DFT results

Q: What does HSE06 give for SnO2 (tin dioxide) in #61 (biaxially strained by +1.5% in the (001) plane)?
A: The a-axis length is 5.147 Å, the cell length b is 10.13 Å, the unit-cell edge length c is 5.070 Å, the ρ_calc is 7.570 g/cm³, the ⟨d_NN⟩ is 2.060 Å and the shortest O–neighbor distance in the first coordination shell is 2.056 Å.
Experiment gives unstrained SnO2 (P42/mnm) a density of 7 g/cm³ (288 to 298 K).

Task: estimate the PBEsol result for Ga3 N4 Y1 in #121.
Answer: cell volume per atom 12.8 Å^3/atom

Q: What does r2SCAN+rVV10 give for Co1 Cu2 S4 Si1 in #7 (remark: not the ground state)?
A: The maximum site-projected spin moment is 2.303 Bohr magnetons.

Q: What does MS-PBEl give for Rh3 Sb1 in #139?
A: The density of states within about 0.2 eV of the Fermi energy is 1.373 states/eV per atom and the average Fermi velocity is 2.432 10⁵ m/s.